Computed values

With r2SCAN+rVV10, we obtain for a surface Rh atom (bonded to H and 9 Rh, and to C of the adsorbate; 0.1 Å above the adsorbate-free surface's top heavy atom) beside reacted AlMe2Cl (split into CH3AlCl (on Rh) and CH3 (on Rh)) on Rh(111) (clean surface) (surface coverage 1.01 nm⁻²) (remark: other products may be lower) a bond length d(Rh-H) of 1.83 Å, a d_min(Rh–Rh) of 2.63 Å, a length of the longest rhodium–rhodium bond of 2.74 Å and an interatomic distance of the Rh-C bond (substrate to adsorbate) of 2.31 Å.